Simulation summary

## rutile iridium oxide, (100)-oriented surface, 11.2 Å thick film
GGA-PBEsol results
average nearest-neighbor distance: 1.946 Å
extent of the slab's atomic coordinates along the surface normal: 10.86 Å
minimum interatomic distance: 1.934 Å

## As2 Pd2 Sr1 in I4/mmm, (100)-oriented surface, 6.5 Å thick film
GGA-PBEsol results
average nearest-neighbor distance: 2.606 Å
extent of the slab's atomic coordinates along the surface normal: 4.675 Å
minimum interatomic distance: 2.434 Å

## manganese disulfide (MnS2) in Fd-3m, (001)-oriented surface, 4.7 Å thick film
GGA-PBEsol results
average nearest-neighbor distance: 2.156 Å
extent of the slab's atomic coordinates along the surface normal: 2.836 Å
minimum interatomic distance: 2.130 Å

## C14 TaCo2 in P63/mmc, (10-10)-oriented surface, 12.2 Å thick film
r²SCAN results
average nearest-neighbor distance: 2.437 Å
extent of the slab's atomic coordinates along the surface normal: 10.95 Å
minimum interatomic distance: 2.232 Å

## γ-MoC in P-6m2, (11-20) surface, 7.2 Å film
GGA-PBEsol results
average nearest-neighbor distance: 2.101 Å
extent of the slab's atomic coordinates along the surface normal: 5.602 Å
minimum interatomic distance: 2.019 Å

## calcium chloride (CaCl2) in R-3m, 2D slab, 1 monolayer
rev-vdW-DF2 results
average nearest-neighbor distance: 2.743 Å
thickness d from the bottommost to the topmost atom: 2.833 Å
a: 4.069 Å

## Be1 Ni1, (110) slab, ~11 Å thick, outermost Be replaced by Zn
GGA-PBEsol results
average nearest-neighbor distance: 2.231 Å
thickness d from the bottommost to the topmost atom: 10.44 Å
minimum distance d_min from a substitution site to any atom in the rest of the slab: 2.369 Å

## nickel monosilicide (NiSi), (001) slab, ~8 Å thick, outermost Ni replaced by Ti
GGA-PBEsol results
average nearest-neighbor distance: 2.281 Å
thickness d from the bottommost to the topmost atom: 7.249 Å
minimum distance d_min from a substitution site to any atom in the rest of the slab: 2.515 Å

## Ca1 S1 Sr1 Te1 in R3m, (11-20)-oriented surface, 8.8 Å thick film
GGA-PBE results
average nearest-neighbor distance: 2.864 Å
extent of the slab's atomic coordinates along the surface normal: 7.255 Å
minimum interatomic distance: 2.741 Å

## C2 Nb1 Sc1 in R-3m, (11-20)-oriented surface, 7.9 Å thick film
GGA-PBEsol results
average nearest-neighbor distance: 2.155 Å
extent of the slab's atomic coordinates along the surface normal: 6.316 Å
minimum interatomic distance: 2.054 Å

## HfTiSi4 in Amm2, (010) surface, 3.6 Å film
GGA-PBEsol results
average nearest-neighbor distance: 2.439 Å
extent of the slab's atomic coordinates along the surface normal: 2.801 Å
minimum interatomic distance: 2.361 Å

## Al1 Ge1 Na1 in P4/nmm, (100)-oriented surface, 10.5 Å thick film
GGA-PBE results
average nearest-neighbor distance: 2.773 Å
extent of the slab's atomic coordinates along the surface normal: 8.652 Å
minimum interatomic distance: 2.521 Å